Q: What does PBEsol on HSE06 geometries give for Lu on Hf's site next to Nb on Hf's site in monoclinic HfO2 (P21/c) (charge +1, spin 1/2, about C1 symmetry, nucleus: Lu with 7 O at 2.15 to 2.33 Å, part of the defect, 2.33 Å from the atom with the most spin) (remark: the isotropic part lacks core polarization)?
A: The isotropic ¹⁷⁵Lu hyperfine coupling a is -13.9 MHz and the axial ¹⁷⁵Lu hyperfine coupling b (A∥ = a + 2b) is 0.89 MHz.